Q: What does DFT-r2SCAN give for F at an interstitial site in Ta4N3 (tantalum nitride) in I4/mmm, #139 (competing low-energy geometry, F_N plus the kicked-out N in an off-lattice position, F coordination: 5 Ta + 4 N, d(F–nearest ideal N site) = 0.66 Å)?
A: The nearest F–Ta separation is 2.06 Å and the nearest F–N separation is 2.59 Å.

Q: What does PBE0-D3(BJ) on r2SCAN+rVV10 geometries give for one triplet O2 molecule in silicon-rich hydrogenated amorphous silicon nitride (SiN:H) with 13% H (modelled as Si52N56H16) (remark: not checked against measurements; the glass is a bond-switching model; the search can miss sites where the gas takes an electron or reacts)?
A: The solution energy at the most stable site (relative to the free gas, negative if bound, median of 5 cells) is -0.04 eV.

Task: estimate the RPBE//r2SCAN+rVV10 result for the reaction AlCH3(g) + H* → AlH(CH3)* (insertion in a surface bond) at a surface N atom on H-covered AlN(000-1) surface (0.75 ML H (per top-layer atom), cell area 1.00 nm²) (remark: not checked against measurements).
Answer: E_ads before reaction (negative = bound) -0.84 eV and product energy relative to the isolated reactants -2.11 eV

Q: What does DFT-HSE06 give for an In DB (neighbors: 2 As, 1 O) near the HfO2/InAs(001) interface (In-terminated InAs) (0.2 Å into the InAs from interface 1, its upper cation-terminated (001) face against HfO2) (remark: one site in one model; one charge is only metastable; this method failed its lab check on Si and SiC)?
A: The +1/-1 trap level above the valence band edge of amorphous HfO2 is 3.46 eV, the (+1/-1) charge transition level below the CBM of amorphous HfO2 is 2.10 eV, the E_c − E(0/-1), InAs is -0.74 eV, the 0/-1 trap level above the valence band edge of amorphous HfO2 is 3.45 eV and the (0/-1) charge transition level below the CBM of amorphous HfO2 is 2.10 eV.

Q: What does HSE06 on r2SCAN geometries give for a single interstitial Ir atom in a-GeSe (charge state q = 0, arithmetic mean over cells) (remark: not checked against measurements; a learned potential made the glass; charge or spin leaves the guest in some cells; an electronic state is unsure; a saddle is unconfirmed; a lower path may be missing)?
A: The diffusion barrier for 10 Å of travel starting at the global-minimum site is 2.73 eV.

Q: What does DD-PBE0 on HSE06 geometries give for the vacancy-As pair (V_Ge–As_Ge) in Ge-I (at the measured lattice, charge -2, spin 1/2, about Cs symmetry, nucleus: Ge with 4 Ge at 2.45 to 2.49 Å, 4.32 Å from the atom with the most spin, mean of 2 alike) (remark: probably depends on the cell's size; sensitive to the k-mesh; the isotropic part lacks core polarization)?
A: The isotropic hyperfine coupling A_iso of the ⁷³Ge nucleus is -7.37 MHz and the ⁷³Ge axial hyperfine parameter b (defined by A∥ = a + 2b) is -1.95 MHz.

Task: estimate the HISS result for an O vacancy with 2 La in place of 2 Hf beside it near the interface of amorphous HfO2 on monolayer MoS2 (d_int = 1.1 Å (in a-HfO2, from interface #1)) (remark: one site in one model; the defect moves or rebonds away from this site; a nearby site is lower; a lower state of another sort isn't counted; includes a wider rearrangement of the stack; involves a charge at which the stack's own anions bond to each other; the same calculation in HSE06 missed its lab check).
Answer: trap energy above the valence band of 1L MoS2, +2/+1 transition 0.78 eV

Q: What does DFT-r2SCAN give for Pt diffusing by the vacancy mechanism in Hf in P6_3/mmc, #194 (Hf-site substitutional–vacancy pair, vacancy also on the Hf site)?
A: The Pt magnetic moment at the saddle point is 0 Bohr magnetons, the V_rel (saddle point) is -13.9 Å3 and the nearest platinum-hafnium distance at the transition state is 2.59 Å.

Task: estimate the DFT-HSE06 result for the Nb-Ge pair (Nb_Zr–Ge_Zr) in baddeleyite (ZrO2) (lowest-energy configuration for each charge state) (remark: the supercell may bias an open shell's anisotropy; not checked against measurements).
Answer: algebraically smallest eigenvalue of P_ij, the elastic dipole tensor, in the -2 charge state with E_F at the valence-band edge (positive if the crystal expands) 3.5 eV, P_2 (principal elastic dipole components ordered P_1 ≤ P_2 ≤ P_3, positive = expansive), q = -2, E_F = E_VBM 4.9 eV and maximum principal elastic dipole, charge -2, E_F − E_VBM = 0 (positive for expansion) 14.7 eV

Q: What does PBEsol on HSE06 geometries give for the Ta-N pair (Ta_Hf–N_O) in o-HfO2 in Pca2_1, #29 (charge +1, spin 1/2, on the O site with 3 Hf at a mean 2.10 Å, about C1 symmetry, nucleus: Ta with 1 N at 2.00 Å and 6 O at 2.02 to 2.15 Å, part of the defect, 2.0 Å from the atom with the most spin) (remark: transition-metal guests' couplings missed their lab check; the PAW potential made test molecules' isotropic parts too large; the electron may be partly the host's own; the isotropic part lacks core polarization)?
A: The isotropic part a_iso of the ¹⁸¹Ta hyperfine tensor is -69.5 MHz.

Task: estimate the HSE06 + one-dimensional multiphonon theory result for the C-Te pair (C_i–Te_Si) in diamond cubic Si in Fd-3m, #227 (μ_tot(q = +1) = 1 μB, μ_tot(q = 0) = 0 μB) (remark: other routes probably dominate; such values missed their lab check badly, and real capture can be far faster).
Answer: direct NMP electron capture cross section, 300 K, charge state +1 1.8e-20 cm², direct NMP electron capture cross section, 150 K, charge state +1 1.1e-21 cm², direct NMP electron capture cross section, 450 K, charge state +1 1.8e-19 cm², electron capture coefficient C_n at 300 K by direct multiphonon capture, initial charge state +1 3.8e-13 cm³/s and thermal activation energy of σ_n near 300 K, electron capture at q = +1 0.14 eV

Task: estimate the ωB97M-V/SMD//B3LYP-D4 with 12 explicit outer waters and a learned potential's vibrations result for the aqueous conversion of [Ni(NH2OH)(OH)(H2O)4]⁺ (octahedral, triplet, ligand bound by 1 amine N, protonated at O on N) to [Ni(NH2OH)(OH)(H2O)4]⁺ (octahedral, triplet, ligand bound by 1 O on N, protonated at amine N) (ligand, in any protonation state: hydroxylamine) (remark: not checked against measurements; unsure by about 10 kJ/mol).
Answer: standard Gibbs free energy change at 25 °C 7.0 kJ mol⁻¹

Task: estimate the PBEsol with a finer k-mesh on r2SCAN+rVV10 geometries result for a ferroelectric Pca2_1 HfO2(111) film sandwiched between Ru(0001) electrodes under short-circuit conditions (6 cation planes thick, hcp Ru strained to fit the film, abrupt single-domain model, polarization counted from cubic fluorite, with 1/2 F added for each outermost cation at its top interface, at the bottom electrode) (remark: the same calculation in r2SCAN+rVV10 missed its lab check; includes any change in the interface's bonding).
Answer: change in electron barrier height on polarisation reversal (pointing away from the electrode minus towards it) -0.15 eV

Q: What does DFT-r2SCAN give for an O atom (bonded to 1 In, 1 Ga and 1 Zn; 2.85 Å from the defect) at an O vacancy (charge +2; the missing O was bonded to 2 Ga and 1 Zn; nearest metals Zn at 2.2 Å, In at 2.5 Å, Ga at 2.7 Å, Ga at 3.0 Å and Zn at 3.2 Å) in amorphous InGaZnO_x (In/Ga/Zn molar ratio 2/3/1) (remark: such values missed their lab check; a learned potential made the glass)?
A: The nuclear quadrupole coupling constant C_Q of ¹⁷O is 6.16 MHz and the asymmetry parameter of the nuclear quadrupole interaction is 0.65.

Task: estimate the DFT-r2SCAN result for interstitial O at the Σ5 (310)[001] symmetric tilt grain boundary in rock-salt TiN (most stable interstitial site, one solute atom per 0.57 nm²) (remark: not checked against measurements).
Answer: segregation energy, E_seg, with the solute at an interstitial site in bulk TiN as reference (negative for attraction) -4.82 eV

Task: estimate the PBE0-D3(BJ)//ωB97X-D3(BJ) result for an intermediate of the gas-phase ligand exchange In(CH3)3 + Al(N(CH3)2)3 → In(N(CH3)2)(CH3)2 + Al(N(CH3)2)2(CH3) (2S+1 = 1, both reactant-side and product-side bonds present) (remark: not checked against measurements).
Answer: H − H(separated reactants) at 298 K -102.0 kJ mol⁻¹